the gas-phase dissociation TeH(SH)⁻ → Te(SH) + H⁻ / ωB97M-V//ωB97X-D3(BJ) (remark: not checked against measurements) / ΔE_diss(0 K) 2.84 eV
InGaZnO4 in the amorphous state, O atom (bonded to 3 In and 1 Ga; to 3 In without the defect; 2.74 Å from the defect) at interstitial H (charge -1; as H on metal; nearest metals Ga at 1.8 Å, In at 1.9 Å, Ga at 2.7 Å, Zn at 3.0 Å and In at 3.1 Å) / HSE06 on r²SCAN geometries (remark: such values missed their lab check; a learned potential made the glass; usually not the lowest form at this charge; the sign means little, as η is near 1) / ¹⁷O quadrupolar coupling constant C_Q 3.61 MHz
aqueous oxidation of the Si-H bond of Si-H on the dimer of a nine-atom cage cut from Si(100) and capped with H (a cluster model of silicon) by peracetic acid, concerted oxidation with 3 additional explicit waters, etchant concentration 1 mol L⁻¹ / ωB97M-V/SMD//B3LYP-D4 (remark: this method missed its lab check; probably too high, as this functional overestimates saddles with a long O-O bond) / activation free energy ΔG‡ with respect to the isolated reactants for Si–H/O–O cleavage and Si–O/H–O formation with 2 H transferred at 25 °C 140.2 kJ/mol
polar Pca2₁ HfO2 containing Sc on 18.8% of cation sites together with compensating O-site vacancies on 4.69% of O sites, σ = 0, Hf26Sc6O61 SQS (one configuration), monodomain, direction 1 = longest axis, direction 3 = +P defined from the fluorite structure / r²SCAN+rVV10 (remark: not checked against measurements; the polar phase is strongly distorted; a more distorted form of the stress-free polar phase is lower) / C11 328 GPa / C22 397 GPa / C33 408 GPa / C23 124 GPa / C13 89 GPa / C12 122 GPa
the gas-phase dissociation MoCl2(CO) → MoCl2 + CO / ωB97M-V//ωB97X-D3(BJ) (remark: not checked against measurements; a ground state's spin is unsure) / ΔE_diss(0 K) 0.98 eV
TiN(111) capped by 1 ML O in the next-layer N positions, with one in three O bearing H, reaction OH* + BuSH → SBu* + H2O (BuSH = butanethiol), surface cell area 0.93 nm² / rev-vdW-DF2//r²SCAN+rVV10 (remark: not checked against measurements; the gaseous product is hardly bound there) / energy change of reaction from isolated reactants to adsorbed products 0.25 eV
α-AlF3(01-12), 5c site, reaction Al* + CO(g) → Al(CO)* at a top Al atom (originally bonded to 5 F), 1.92 nm² supercell / RPBE//r²SCAN+rVV10 (remark: not checked against measurements) / energy change on ligand uptake -0.43 eV
SiTa2 [I4/mcm, no. 140], Ta-site vacancy / LAK + defect scattering theory (remark: not checked against measurements; spin-orbit coupling would change it) / isotropic average of the dilute-limit defect resistivity per at.% 59.1 μΩ cm per at.%
bare Mo(110) slab, reaction ZnEt2 → C4H9Zn* + H* (by C-H scission; ZnEt2 = diethylzinc) at a full inhibitor layer of (dimethylamino)trimethylsilane (bound by SiMe3(NMe2) → SiC5H14N* + ½ H2; 2.0 per nm²), surface cell area 1.54 nm² / r²SCAN+rVV10 (remark: not checked against measurements; other bonds change too; the inhibitors move aside, over an unknown barrier) / energy change of reaction from isolated reactants to adsorbed products -2.92 eV
monoclinic HfO2 [P2_1/c, no. 14], Br in an interstitial position, lowest-energy structure on the migration pathway / DFT (r2SCAN) (remark: a rival form or path lies close; not checked against measurements) / relaxation volume for q = +1, EF at the VBM 24.1 Å³ / relaxation volume in charge state +1 with the Fermi level at the conduction band minimum 25.0 Å³
free-standing (001) slab of tetragonal (P42/nmc) ZrO2 with 6 cation layers, indices referred to a 3.6 × 3.6 × 5.2 Å cell, 1 × (2 N substituting for 3 O) per 26 Å² surface cell on each side / one-shot HSE06 on r²SCAN+rVV10 orbitals and geometries (remark: this method missed its lab check; it may have no barrier to the lower form; only metastable; the k-mesh can miss a band edge) / IE from the bulk valence band edge (two-face mean) 6.87 eV
gaseous GeH2(NMe3)⁻, doublet, in loosely held pieces, anion of: dihydrido(trimethylamine)germanium / ωB97X-D3(BJ) / shortest germanium–hydrogen distance 1.619 Å / r(Ge-N) 4.915 Å
gas-phase F-loss channel [SnF3I]⁺ → [SnF2I]⁺ + F / ωB97M-V//ωB97X-D3(BJ) (remark: not checked against measurements) / ΔE_diss(0 K) 2.90 eV
Te substituting for Cu at the Σ5 (210)[001] symmetric tilt grain boundary in fcc Cu, one Te atom per 0.14 nm² of boundary, pulled along its normal at 0 K with the lateral lattice held, 30-site bicrystal 3.6 Å across at its narrowest with boundaries 12 Å apart, strain counted from the clean bicrystal's length, tension positive / DFT-PBEsol (remark: not fully relaxed) / tensile stress at 18% strain 7.3 GPa
Si [Fd-3m], in shear on (111) along [1-10], other stresses relaxed / DFT (r2SCAN) (remark: this method missed its lab check) / ideal shear strength (first maximum of the true stress) 10.4 GPa / theoretical shear strength normalised by the shear modulus 0.172
hydroxylated α-Al2O3(0001) surface with 15.3 bridging OH groups per nm², surface O atom (bonded to H and Al, and to Ti of the adsorbate; donating 2 H bonds to O; 0.2 Å above the adsorbate-free surface's top heavy atom) beside intact adsorbed TiF4, θ = 0.73 nm⁻² / PBEsol ΔSCF on r²SCAN+rVV10 geometries (remark: its lab check passed, but had no case like this) / O 1s core-level binding energy (CLBE, from the surface's pre-adsorption vacuum level, aligned to one measured peak) 536.53 eV / EB(O 1s) − EB(substrate O 1s) 2.19 eV
amorphous 1:3:2 indium-gallium-zinc oxide, O atom (neighbours Ga at 1.87 Å (which has 4 O), Ga at 1.88 Å (4 O), Ga at 2.04 Å (5 O)), defect-free, melt-quenched sample 2 / r²SCAN ΔSCF (remark: not checked against measurements; a learned potential made the glass) / O 1s core-level binding energy shift relative to the O average in the defect-free film 0.56 eV
polar Pca2₁ ZrO2 containing Ba on 3.12% of cation sites together with compensating O-site vacancies on 1.56% of O sites, (001) film, +2% biaxial strain, one Zr31BaO63 SQS, lowest-barrier unconstrained switching path found, 32 f.u. / HSE06 on r²SCAN+rVV10 geometries (remark: not checked against measurements; the path passes a structure below both polar states; its saddle is one of uniform reversal) / polarization reversal barrier 12.4 meV per formula unit
gas-phase dissociative electron attachment e⁻ + As(iPr)Cl2 → As(iPr)Cl⁻ + Cl / B2GP-PLYP-D3(BJ)//ωB97X-D3(BJ) (remark: not checked against measurements) / thermochemical onset at 0 K 2.01 eV
Y/Nb co-substituted Pca2₁ HfO2 (Y on 6.25% of cation sites, Nb on 6.25% of cation sites), stress-free cell, one SQS of composition Hf28Y2Nb2O64, uniform +P to -P reversal, polar ↔ spacer layers / DFT (r2SCAN) (remark: not checked against measurements; another path to the same state is lower) / polarization reversal barrier 54.0 meV per formula unit
SbOCl2 + Cl⁺ + 2e⁻ channel in the electron ionization of gas-phase SbOCl3 / CCSD(T)//ωB97X-D3(BJ) (remark: not checked against measurements) / thermochemical onset at 0 K 15.76 eV
Cl + Pt system (two neutral atoms in free space), lowest state identified, atoms colliding head-on, vs. initial relative kinetic energy / scalar-relativistic r²SCAN (remark: not checked against measurements; lacks spin-orbit coupling, which matters here) / turning-point distance for a collision energy of 1 eV 1.669 Å / turning-point distance for a collision energy of 3 eV 1.612 Å / turning-point distance for a collision energy of 10 eV 1.482 Å / turning-point distance for a collision energy of 30 eV 1.299 Å / turning-point distance for a collision energy of 100 eV 1.058 Å
gaseous pyridazine⁺, doublet, cation of: pyridazine / ωB97X-D3(BJ) / C-H bond distance 1.084 Å / shortest C–C bond 1.388 Å / greatest internuclear distance between two C atoms bonded to each other 1.395 Å / C-N bond distance 1.332 Å / N–N separation 1.208 Å
Si dangling bond with two Ge back bonds and one Si back bond near the interface between a HfO2/SiO2 stack and Si0.75Ge0.25(001) strained to the Si lattice constant, 0.6 Å into the Si0.75Ge0.25 from interface 4, the lower (001) face of Si0.75Ge0.25 against SiO2, total charge 0, reaction: Si• + HCl → Si-Cl + H / r²SCAN+rVV10 (remark: one path at one site in one model; the released atom ends up bonded, not free; not checked against measurements) / EIS relative to neutral DB + HCl(g) 0.81 eV / final-state energy on the reaction path, measured from the unreacted neutral dangling bond and isolated HCl 0.37 eV / reaction energy at infinite separation of reactants and products 1.11 eV
bimolecular gas-phase exchange HfI4 + SiH2Cl2 → HfClI3 + SiH2ClI / ωB97X-D3(BJ) / 298 K reaction entropy at 1 bar 24.2 J/(mol K) / zero-point energy difference (products minus reactants) -0.6 kJ/mol
gaseous MnMe(CO)3, name: tricarbonyl(methyl)manganese / ωB97X-D3(BJ) (remark: a ground state's spin is unsure) / Hirshfeld charge on Mn 0.20 e / sum of Hirshfeld atomic charges over the CH3 ligand -0.15 e / lowest Hirshfeld charge on any carbonyl ligand -0.03 e / highest Hirshfeld charge on any carbonyl ligand -0.01 e
In2O3 in the amorphous state, O atom (bonded to 4 In; 3.52 Å from the defect) at interstitial H (charge +1; as a hydroxyl; nearest metals In at 2.5 Å, In at 2.6 Å, In at 2.9 Å, In at 3.1 Å and In at 3.3 Å) / HSE06 on r²SCAN geometries (remark: such values missed their lab check; a learned potential made the glass; the structure isn't a minimum in HSE06) / ¹⁷O quadrupolar coupling constant C_Q 4.27 MHz
amorphous 1:4:1 indium-gallium-zinc oxide, Ga atom (bonded to 5 O; 3.83 Å from the defect) at interstitial H (charge -1; as a hydroxyl; nearest metals Ga at 2.4 Å, In at 2.4 Å, Ga at 2.6 Å, Ga at 2.7 Å and Ga at 3.3 Å) / HSE06 on r²SCAN geometries (remark: such values missed their lab check; a learned potential made the glass; metals trap two of the electrons, and in HSE06 such forms are almost never as stable as charge +1; includes a lasting rearrangement of the glass) / ⁷¹Ga quadrupole coupling constant (C_Q) 23.8 MHz
an O vacancy in amorphous In-Ga-Zn oxide (In:Ga:Zn = 2:1:3), mean over samples / hybrid DFT (HSE06) (remark: a learned potential made the glass; not checked against measurements) / long-range diffusion barrier relative to the most stable site, q = +2 1.42 eV
single Hf atom on freestanding 1H-MoSe2 monolayer with an Se divacancy formed by removing the top and bottom Se atoms of one column / r²SCAN+rVV10 (remark: this method missed its lab check) / E_ads at the most favorable site, referenced to the isolated atom, positive for binding 6.27 eV / ΔETS for atom permeation, referenced to the gas-phase atom -4.08 eV / adsorption energy at the most stable site relative to bulk Hf, negative if more stable than the bulk 0.41 eV / relative energy of the pass-through transition state (zero: Hf atom in its bulk) 2.60 eV / relative energy of the deepest site (zero: adatom on pristine sheet) -3.95 eV / energy relative to an adatom on the pristine sheet at the transition state for passing through -1.77 eV
2H-WSe2 (P63/mmc) with As on 2.08% of the Se sites (6.7×10²⁰ cm⁻³), bulk layered crystal, periodic array of neutral dopants, at the undoped r2SCAN+rVV10 lattice, no spin-orbit coupling / LAK on r²SCAN+rVV10 geometries (remark: not checked against measurements) / number of free holes per dopant atom 1
rutile TiO2 with 2 Al for Ti and 1 O vacancy in 16 formula units, lowest arrangement found, (101) film at 0% biaxial strain, space group Fmm2, the ideal rutile cell's axes, single domain at 0 K and fixed strain / r²SCAN+rVV10 with PBEsol's Born charges and ε∞ (remark: this method missed its lab check; functionals give different space groups; for one orientation of the dopants; the cell is polar, so this may be a frozen ferroelectric's response; r2SCAN+rVV10 missed a lab check of how strain shifts anatase's soft mode; undoped rutile TiO2 comes out much too soft) / induced polarization along the film normal at E = 1 MV/cm (softer bias polarity) 17.00 μC cm⁻² / ESD (1 MV/cm, field normal to film, softer sense) 6.03 J/cm³